Computed values

r2SCAN meta-GGA run on moly disilicide (MoSi2) (I4/mmm), free-standing (001) nanofilm (thickness 1.17 nm), 9 atomic layers, both faces Si-terminated and cut 1.29 Å above the next Mo layer, with 9.7 N atoms/nm² adsorbed in an ordered layer on the top face finished: relaxed interlayer spacing (layers 1 and 2 from the top) = 1.329 Å, relaxed interlayer spacing (layers 2 and 3 from the top) = 1.262 Å, relaxed interlayer spacing (layers 3 and 4 from the top) = 1.330 Å
RPBE run on hafnium at the coincidence boundary joining the (110) planes of molybdenum and body-centred cubic tantalum, one solute atom per 0.63 nm², matched at 9:8 surface cells, rotated by 19.5°, Ta strained by 1.1% and 1.1% (remark: the same calculation in r2SCAN missed its lab check; an idealized interface, with no sites tried inside the Ta; an atom of the conductor has entered the other material) finished: Rice-Wang change in the work of separation per solute atom (negative if embrittling) (solute on the Ta fracture surface) = 0.87 eV
RPBE run on Pd2In (Pnma) (remark: not checked against measurements) finished: ballistic conductance per area (across the (001) plane) = 0.635 ×10¹⁵ S/m², ballistic conductance per area (across the (100) plane) = 0.399 ×10¹⁵ S/m², ballistic conductance per area (across the (010) plane) = 0.570 ×10¹⁵ S/m², ballistic conductance per area (across the (110) plane) = 0.516 ×10¹⁵ S/m², ballistic conductance per area (across the (101) plane) = 0.466 ×10¹⁵ S/m², ballistic conductance per area (across the (011) plane) = 0.622 ×10¹⁵ S/m²
binary-encounter-Bethe (BEB) theory on G0W0 levels//ωB97X-D3(BJ) run on gaseous Ru(CO)3(py), name: tricarbonyl(pyridine)ruthenium (remark: not checked against measurements) finished: total electron-impact ionization cross section at 50 eV = 27.4 Å², total electron-impact ionization cross section at 70 eV = 29.4 Å², total electron-impact ionization cross section at 100 eV = 29.1 Å², total electron-impact ionization cross section at 200 eV = 23.8 Å², total electron-impact ionization cross section at 500 eV = 14.4 Å², total electron-impact ionization cross section at 1000 eV = 8.80 Å²
harmonic transition-state theory on r2SCAN+rVV10//rev-vdW-DF2 run on H elimination from adsorbed SiH2Cl2 to adsorbed SiHCl2 on Si-terminated PtSi(011) (lattice axes b < a < c) carrying 15.8 preadsorbed Si/nm², 1.58 nm² cell (remark: the same calculation in rev-vdW-DF2 missed its lab check on clean surfaces' barriers; the surface itself rearranges; the layer rearranges into a higher form than its reference, and a lower one may exist; the layer rearranges into a lower form than its reference; an adsorbed state may be short-lived; the search may have missed a lower arrangement of the layer) finished: log10 of the backward rate constant in s⁻¹ (300 °C, per site at unit coverages) = -1.6
r2SCAN with a full core hole run on amorphous In2O3, O atom (neighbours In at 2.07 Å (which has 5 O), In at 2.14 Å (5 O), In at 2.16 Å (6 O)), defect-free, quenched sample 7, 1 eV broadening, energy scale calibrated to ZnO's measured peak (remark: such values missed their lab check; a learned potential made the glass) finished: onset of the O K-edge absorption (where the cross-section reaches 0.25 Mb) = 531.28 eV, centroid of the O K-edge absorption (over 528 to 548 eV) = 538.11 eV, peak energy of the O K-edge absorption (1st of 3 peaks) = 533.1 eV, peak energy of the O K-edge absorption (2nd of 3 peaks) = 535.1 eV, peak energy of the O K-edge absorption (3rd of 3 peaks) = 543.2 eV
DD-PBE0 on HSE06 geometries run on α-aluminium oxide, La–Zr complex (LaAl–ZrAl), charge 0, spin 1/2, about C3 symmetry, nucleus: O with 3 Al at 1.83 to 1.98 Å and 1 Zr at 2.08 Å, 2.08 Å from the atom with the most spin, mean of 3 alike finished: isotropic ¹⁷O hyperfine coupling a = 0.27 MHz, axial ¹⁷O hyperfine coupling b (A∥ = a + 2b) = -2.74 MHz, quadrupole coupling eQVzz/h of ¹⁷O = 2.70 MHz, net spin on the atom (in its Voronoi cell) = 0.033 electrons
PBEsol on r2SCAN+rVV10 geometries run on TiO2/GeO2 superlattice (rutile phase, (101) stacking), 2 and 2 cation planes in turn, stress-free, space group P21/c, the ideal rutile cell's axes (remark: not checked against measurements) finished: mean Born effective charge of O along a = -2.47 e, mean Born effective charge of O along b = -2.54 e, mean Born effective charge of O along c = -2.82 e
harmonic transition-state theory on r2SCAN+rVV10//rev-vdW-DF2 run on reaction NiH(tmeda)Cl* → Ni(tmeda)Cl* + H* on Al-terminated Ni2Al3(10-11), tmeda: tetramethylethylenediamine (remark: the same calculation in rev-vdW-DF2 missed its lab check on barriers) finished: log10 of the forward rate constant in s⁻¹ (200 °C) = 7.4, log10 of the forward rate constant in s⁻¹ (300 °C) = 8.5, log10 of the forward rate constant in s⁻¹ (400 °C) = 9.2, log10 of the backward rate constant in s⁻¹ (300 °C, per site at unit coverages) = 8.1
dielectric-dependent r2SCAN hybrid on r2SCAN geometries run on carborundum (SiC) (P63mc), Mg_Si at the Si core of the basal-plane 90° Shockley partial dislocation, 4H polytype, Burgers vector 1/3⟨1-100⟩, line along ⟨11-20⟩, glide plane (0001), core structure: glide set, with the single-period reconstruction, one defect per 12.3 Å of line (remark: the same calculation in r2SCAN missed its lab check in Si; the clean core has a lower form, which was corrected for) finished: binding energy to the dislocation (positive if they attract, Fermi level at mid-gap, charge 0 at the core and -2 in the bulk) = 1.69 eV
r2SCAN+rVV10 run on SiH2(NHtBu)2 adsorbed on bare bixbyite Y2O3(111), coverage 0.52 per nm², intact (remark: not checked against measurements) finished: adsorption energy (negative if bound) = -2.31 eV
optB88-vdW//rev-vdW-DF2 run on reaction Ni(tmeda)Cl2(g) + BH3(g) → Ni(s) + BHCl2(g) + 2 C2H2(g) + 2 HCN(g) + 6 H2(g), tmeda: tetramethylethylenediamine (remark: this method missed its lab check, putting depositions too far uphill) finished: electronic reaction energy = 8.39 eV, reaction free energy with each gas at 1 bar (200 °C) = 0.51 eV, reaction free energy with each gas at 1 bar (300 °C) = -0.81 eV, reaction free energy with each gas at 1 bar (400 °C) = -2.14 eV